{"formula": "YSbI6", "sg": "R3", "xc": "r2SCAN+D3(BJ)", "lattice constant a [Å]": 7.510, "c-axis lattice parameter [Å]": 20.82, "density [g cm⁻³]": 4.764, "mean nearest-neighbour distance [Å]": 3.026, "mean interlayer distance [Å]": 6.938}
{"formula": "WSiC2", "sg": "P3m1", "xc": "DFT-PBEsol", "lattice constant a [Å]": 3.089, "c-axis lattice parameter [Å]": 5.590}
{"formula": "zinc-blende gallium mononitride", "xc": "DFT-r2SCAN", "lattice constant a [Å]": 4.498, "density [g cm⁻³]": 6.112, "mean nearest-neighbour distance [Å]": 1.948, "mean separation ⟨d⟩ between nitrogen and its 4 closest neighbors [Å]": 1.948, "experimental value": "a = 4.52 Å (3C, 298 K), density 6.095 g/cm³ (zincblende)"}
{"formula": "WSiGe", "sg": "P3₂12", "xc": "DFT-PBEsol", "lattice constant a [Å]": 4.679, "c-axis lattice parameter [Å]": 6.690, "density [g cm⁻³]": 11.17, "mean nearest-neighbour distance [Å]": 2.602, "shortest interatomic contact [Å]": 2.602}
{"formula": "Ge7Si5", "sg": "R3", "case": "As substituting for Si (site 1 of 5), 1 in 10", "xc": "DFT-r2SCAN", "lattice constant a [Å]": 6.824, "c-axis lattice parameter [Å]": 19.43, "mean distance between the dopant and its 4 nearest neighbours [Å]": 2.478, "volume change per atom [%]": 1.068}
{"formula": "hafnium titanate (HfTiO₄)", "sg": "Cm", "xc": "DFT-PBE", "lattice constant a [Å]": 12.88, "cell length b [Å]": 3.895, "c-axis lattice parameter [Å]": 6.817}
{"formula": "4Hc-tantalum(IV) selenide", "sg": "P6₃mc", "xc": "PBE+D3(BJ)", "lattice constant a [Å]": 3.427, "c-axis lattice parameter [Å]": 24.79, "experimental value": "a = 3.434 Å (4Hc)"}
{"formula": "In₄GaBi₅", "sg": "I4̄m2", "xc": "DFT-PBE", "lattice constant a [Å]": 4.800, "c-axis lattice parameter [Å]": 33.75, "density [g cm⁻³]": 6.721, "mean nearest-neighbour distance [Å]": 2.922, "shortest interatomic contact [Å]": 2.841}
{"formula": "cubic zinc monosulfide", "case": "arsenic at the sulfur position, site fraction 1/16", "xc": "DFT-PBEsol", "lattice constant a [Å]": 5.374, "mean distance between the dopant and its 4 nearest neighbours [Å]": 2.372, "volume change per atom [%]": 0.906}
{"formula": "aluminium antimonide (AlSb)", "sg": "Cmc2₁", "case": "tellurium at the antimony position, biaxial ε_∥ = +0.5% on (112̄0), 25% Te", "xc": "DFT-PBEsol", "lattice constant a [Å]": 4.440, "cell length b [Å]": 7.570, "c-axis lattice parameter [Å]": 7.196, "mean distance between the dopant and its 4 nearest neighbours [Å]": 2.719, "volume change per atom [%]": 2.426}
{"formula": "TiVSi4", "sg": "Amm2", "xc": "DFT (LDA)", "lattice constant a [Å]": 3.520, "cell length b [Å]": 3.422, "c-axis lattice parameter [Å]": 12.94, "density [g cm⁻³]": 4.501, "mean nearest-neighbour distance [Å]": 2.445, "shortest interatomic contact [Å]": 2.364}
{"formula": "spinel tritin tetranitride", "sg": "Fd3̄m", "xc": "DFT-PBE", "lattice constant a [Å]": 9.142, "experimental value": "a = 9.037 Å (γ, spinel)"}